r²SCAN predicts that a substitutional Au impurity in diamond cubic silicon (N↑ − N↓ equivalent to 2 μB at q = +1 and 1 μB at q = 0) (remark: the spin is unsure; this method missed its lab check) has an ε(+/0) − E_v of 0.13 eV and a donor ionization energy (+/0) of 0.65 eV. When Si (Fd-3m) is measured, the defect level above the valence band is 0.35 eV (for Au, donor) and the defect level below the conduction band is 0.77 eV (for Au, 300 K, donor).
PBEsol on HSE06 geometries gives P on Si's site next to interstitial H in zinc-blende SiGe (space group F-43m) (an ordered alloy, charge +1, spin 1/2, about C3v symmetry, nucleus: Si with 4 Ge at 2.36 to 2.40 Å, 2.36 Å from the atom with the most spin, mean of 3 alike) (remark: this charge is never the stable one) a Voronoi spin population of the atom of 0.021 electrons.
GGA-PBEsol predicts that atomic sulfur adsorbed on the (100) surface of copper (space group Fm3̄m) (unreconstructed vicinal (9 1̄ 1) surface, steps along [011], terrace width 11.4 Å, one S per 7.6 Å of step length, S at a step site, bound to 2 step-edge and 2 terrace Cu atoms) (remark: not checked against measurements) has an E − E(most stable terrace site) of -0.02 eV.
r²SCAN ΔSCF predicts that a defect pair of an Y-on-Zr substitution and a missing O atom in HZO (space group Pc) (polar orthorhombic phase, Hf and Zr in alternate (001) planes, charge +1, on the O site with 2 Zr at 2.04 to 2.16 Å and 1 Hf at 2.13 Å, atom: Y with 7 O at 2.18 to 2.87 Å, part of the defect) (remark: such values missed their lab check, which had only other elements) has an Y 3d core-level shift with respect to Y_Hf in the -1 charge state of 0.88 eV, an initial-state term of ΔE_B(Y 3d) (reference: Y on the Hf site, defect charge -1) of 0.95 eV and a final-state component of the Y 3d CLS (vs. Y_Hf with q = -1) of -0.07 eV.
r²SCAN+rVV10 on rescaled rev-vdW-DF2 geometries predicts that one rhodium atom incorporated on the titanium sublattice of C54-type TiSi₂ at 1.0 Å below the silicon-terminated (111) face (cell edges a₀ < b₀ < c₀) (remark: the same calculation in rev-vdW-DF2 missed its lab check on pure metals; the clean surface is partly reconstructed) has an E_sub (Rh replacing Ti, solid Rh and Ti as references) of -0.19 eV and a segregation energy ΔE_seg referenced to a like site 4.7 Å beneath the surface (negative values favour this site) of -1.06 eV.
HSE06 gives a Sn-on-Si substitution in sinoite (disilicon dinitride oxide) (charge -1, spin 1/2, about C1 symmetry, nucleus: O with 1 Si at 1.62 Å and 1 Sn at 2.02 Å, 2.02 Å from the atom with the most spin) (remark: this charge is never the stable one) an isotropic hyperfine interaction with the oxygen-17 nucleus of -137 MHz, an anisotropic ¹⁷O hyperfine coupling constant b (A∥ = a + 2b) of -30.2 MHz, an electric quadrupole interaction constant eQV_zz/h of O-17 of 3.73 MHz, a quadrupolar asymmetry parameter η_Q of 0.37, a Voronoi spin population of the atom of 0.192 electrons and an integrated s spin density inside the atomic PAW sphere of 0.016 electrons.
rev-vdW-DF2 gives atomic H adsorbed on Al/Ni-terminated NiAl(110) precovered with 3.7 (Cp) per nm² (1.64 nm² cell) (remark: this method missed its lab check on clean surfaces; the clean surface's cell may differ in width) an adsorption energy penalty vs. the clean surface (positive = weaker binding) of 0.02 eV.
r²SCAN-D4//ωB97X-D3(BJ) predicts that the gas-phase dissociative electron attachment e⁻ + Ir(EtCp)(CO) → Ir(EtCp)⁻ + CO (remark: not checked against measurements; a ground state's spin is unsure) has a thermochemical onset at 0 K of 2.15 eV.
r²SCAN gives an interstitial H atom in periclase (magnesium oxide) (charge -1, Td symmetry, local vibrational mode: the only one, 3-fold degenerate) a mode kinetic energy fraction on the defect H of 0.97.
PBE0-D3(BJ)//ωB97X-D3(BJ) predicts that the gas-phase dissociative electron attachment e⁻ + GeMe3(NEt2) → GeMe2(NEt2)⁻ + CH3 (remark: not checked against measurements) has a thermochemical onset at 0 K of 1.96 eV.
r²SCAN+rVV10 predicts that perovskite SrTiO3 with 1 Hf for Ti in 4 formula units ((001) film at -2% biaxial strain, space group P4, pseudocubic axes a ≤ b) (remark: not checked against measurements; for one orientation of the dopants; the cell is polar, so this may be a frozen ferroelectric's response; omits the quantum motion that keeps real SrTiO3 non-polar; includes local shifts around the defects) has an ionic polarisation (point-charge model, formal valences) of 11.2 μC cm⁻².
r²SCAN predicts that SiC (polytype 3C, space group F-43m, dopant As, C-site dopant occupancy 6.25%, concentration 3.0×10²¹ cm⁻³) (neutral dopants in a periodic supercell, undoped r2SCAN lattice parameters, without SOC) (remark: the same calculation in HSE06 missed its lab check) has a calculated energy gap change of the dopant-free host with an equal number of excess electrons in a homogeneous neutralizing background of -0.027 eV, a Drude effective mass of the pure host with as many conduction electrons on a homogeneous positive background of 0.411 m_0 and an unscreened plasma energy ħω_p of the undoped host at the same electron density in jellium of 3.18 eV.